First-principles data

formula  symmetry  system  theory  result  experiment
MoBeB  I4₁md  -  r²SCAN  calculated band gap Eg 0.0 eV  -
BiMn₃F₁₂  R-3  -  GGA-PBE  magnetic moment per atom 0.8 μB/atom  -
Ba₂La₂Cu₂Ti₂O₁₁  P4/mmm  -  r²SCAN  maximum on-site magnetic moment 0.50 μ_B; μ0M 0.00 T  -
RbLaTc₂O₆  Fm-3m  -  r²SCAN  magnetic moment per atom 0.0 μB/atom  -
Ba₂Mg₂PtZn₅  P4mm  -  r²SCAN  atomic volume 23 Å³/atom  -
PdBi  R3  -  r²SCAN  mass per unit volume 11.94 g/cm3; E_compound − E_competing phases 101 meV atom⁻¹; atomisation energy per atom 3.39 eV atom⁻¹; density of states at the Fermi level 0.42 per eV per atom  PdBi (sobolevskite, P63/mmc): density = 11.88 g/cm³ (X-ray density)
Mg₃ZnBeSe₅  P1  -  r2SCANh  calculated band gap Eg 3.7 eV  -
ordered Rb₀.₅Li₀.₅LuTe₂  R-3m  -  r²SCAN  atomic volume 32 Å³/atom  -
B33 ZrNi  -  -  r²SCAN  rigidity modulus 39 GPa; modulus of elasticity 107 GPa  -
SrEu2Ti2O7  I4/mmm  -  GGA-PBE  magnetic moment per atom 1.2 μB/atom  -
MnIrAs  P2₁/m  -  r²SCAN  mass per unit volume 11.21 g/cm3; atomisation energy per atom 4.69 eV atom⁻¹; density of states at the Fermi level 0.414 per eV per atom  -
CrTiN₂  I4₁/amd  -  r²SCAN  atomic volume 9 Å³/atom  -
La3Re2O10  C2/m  -  r²SCAN  magnetic moment per atom 0.0 μB/atom  -
Ba₂Ca₂As₂O  I4/mmm  -  DD-r2SCANH with spin-orbit coupling  DD-r2SCANH minimum direct gap minus fundamental gap 0.00 eV  -
TiVRh  I4mm  -  r²SCAN  calculated band gap Eg 0.0 eV  -
Rb3YH6  P21/c  -  GGA-PBE  magnetic moment per atom 0.0 μB/atom  -
Mn₃Fe₂OsPt₄  P4/mmm  -  GGA-PBE  maximum on-site magnetic moment 3.65 μ_B; μ0M 0.00 T; absolute DOS spin polarization at EF 0.0 %; lowest energy among non-FM spin configurations, referenced to FM -272 meV per magnetic atom  -
Li3Ti4O9  C2/m  -  GGA-PBEsol  mass per unit volume 3.79 g/cm3; density of states at the Fermi level 0.28 per eV per atom  -
LuPtSn  P-62m  -  r2SCAN+rVV10  atomic volume 21 Å³/atom  -
Co₉Ni₇H₄  P-3m1  -  PBEsol+DMFT at 600 K with a fixed double counting  magnetic-ion PDOS normalized to the total DOS at the poorer DMFT gap edge (0 when the gap is absent or determined by a wide band) 0.0 %  -
IrTe2Cl  Pca21  -  r2SCAN+rVV10  formation enthalpy -0.6 eV atom⁻¹  -
VFeCoSi  F-43m  -  r²SCAN  rigidity modulus 113 GPa; modulus of elasticity 293 GPa  -
KIrCl2F4  C2/c  -  r²SCAN  atomic volume 19 Å³/atom  -
AgAl₃S₅  P1  -  r²SCAN  electronic part of the relative permittivity at the r²SCAN level 4.99  -
TiVNi₂Si₂  P2₁/m  non-spin-polarized  r²SCAN  formation enthalpy -0.7 eV atom⁻¹  -
NaV₂O₅  C2/m  -  r2SCAN+U  mass per unit volume 3.59 g/cm3; E_compound − E_competing phases 36 meV atom⁻¹  NaV2O5 (α', Pmn21): density = 3.47 g/cm³ (X-ray density from lattice constants)
ordered Cs₀.₅Na₀.₅F  Cmcm  -  r²SCAN  atomic volume 21 Å³/atom  -
Pd2TeSe3  P1  -  r2SCAN+rVV10  mass per unit volume 6.89 g/cm3; E_compound − E_competing phases 30 meV atom⁻¹; atomisation energy per atom 3.55 eV atom⁻¹  -
DyAgAs₂  P4/nmm  -  r²SCAN  atomic volume 20 Å³/atom  -
UTa₂WC₄  P6₃/mmc  -  r²SCAN  mass per unit volume 14.82 g/cm3; E_compound − E_competing phases 100 meV atom⁻¹; atomisation energy per atom 7.91 eV atom⁻¹; density of states at the Fermi level 0.38 per eV per atom  -
Ca8Ge  Fm-3m  -  GGA-PBE  atomic volume 41 Å³/atom  -
Sn3(PO4)Br3  R3  -  r2SCAN+rVV10  mass per unit volume 4.28 g/cm3; E_compound − E_competing phases 29 meV atom⁻¹; atomisation energy per atom 4.23 eV atom⁻¹  -